{"compound": "Ag2Au10Cu21Pd3", "space_group": "C2/m", "method": "PBEsol", "formation energy [eV per atom]": -0.05}
{"compound": "chalcopyrite-type BeP2Si", "method": "HSE06", "mean atomic volume [Å³ per atom]": 16.6}
{"compound": "Co2F6V", "space_group": "P4_2/mnm", "method": "r2SCAN+U", "total magnetic moment per atom [μB per atom]": 0.00}
{"compound": "H8Si12C4O23F2", "space_group": "P1", "method": "HSE06", "computed band gap [eV]": 6.10}
{"compound": "mullite-type Al4Bi2O9", "method": "r2SCAN", "static dielectric constant ε0": 12.7}
{"compound": "CdF8Y2", "space_group": "P2_1/c", "method": "r2SCAN", "total magnetic moment per atom [μB per atom]": 0.00}
{"compound": "Mg31O40PbZn8", "space_group": "I4/m", "method": "G₀W₀@r2SCAN, before the exciton", "one-shot GW bandgap before subtracting the exciton binding energy [eV]": 4.14}
{"compound": "CdGe6HgIn6O28Sb2", "space_group": "R-3m", "method": "r2SCAN", "mean atomic volume [Å³ per atom]": 11.0}
{"compound": "Al2SeTe2", "space_group": "Cmc2_1", "method": "HSE06", "computed minimum direct energy gap [eV]": 2.47, "computed band gap in the presence of spin-orbit coupling [eV]": 2.36}
{"compound": "O13P4Pb3", "space_group": "P1", "method": "an optimally tuned hybrid (PBE-based, with a spin-orbit correction)", "computed energy difference ΔEg between the smallest direct and fundamental band gaps using the optimally tuned (OT) hybrid [eV]": 0.09}
{"compound": "Li17Mg18Ni4", "space_group": "I4/mmm", "method": "r2SCAN", "formation energy [eV per atom]": -0.02}
{"compound": "Cu5Sn4", "space_group": "P1", "method": "r2SCAN", "bulk modulus [GPa]": 94}
{"compound": "BaO6Pa2", "space_group": "C2/m", "method": "r2SCAN", "remark": "without LO-TO splitting", "ω_max(Γ) [cm⁻¹]": 670}
{"compound": "LiCa6Co(SeO3)8", "space_group": "I-4", "method": "r2SCAN+U", "modulus of rigidity (G) [GPa]": 15, "Young's modulus (Y) [GPa]": 40}
{"compound": "Mg6SSe5(10-1)", "space_group": "C2/m", "method": "r2SCAN", "surface energy [J/m2]": 0.40}
{"compound": "lithium dichromate", "space_group": "Pnma", "method": "r2SCAN+rVV10", "total magnetic moment per atom [μB per atom]": 0.00}
{"compound": "Mo2Sc", "space_group": "Fd-3m", "method": "r2SCAN", "total magnetic moment per atom [μB per atom]": 0.00}
{"compound": "NdPaO4", "space_group": "P4/mmm", "method": "HSE06", "remark": "4f levels left out", "computed band gap [eV]": 3.77}
{"compound": "Mo7N18Na5Si4(0001)", "space_group": "P3m1", "method": "r2SCAN", "surface energy [J/m2]": 0.04}
{"compound": "NbO7Y3", "space_group": "Imma", "method": "r2SCAN", "modulus of rigidity (G) [GPa]": 89, "Young's modulus (Y) [GPa]": 224, "experimental value": "NbO7Y3 (Fm-3m): Young's modulus 236 GPa"}
{"compound": "Ga2I8Mg(11-1)", "space_group": "C2/m", "method": "r2SCAN+rVV10", "surface energy [J/m2]": 0.21}
{"compound": "Ba5Ge2N6", "space_group": "C2/c", "system": "V_{Ba}[0] center", "method": "r2SCAN+rVV10", "vacancy-induced change in total magnetic moment [μB]": 0.00}
{"compound": "B2O6SiSr", "space_group": "Ibam", "method": "r2SCAN", "volumetric mass density [g/cm3]": 3.15, "energy relative to the most stable decomposition products [meV/atom]": 86, "atomisation energy per atom [eV per atom]": 6.48}
{"compound": "CsMgNdTe3", "space_group": "Cmcm", "method": "vdW-DF-cx", "remark": "4f levels left out", "computed band gap [eV]": 1.51}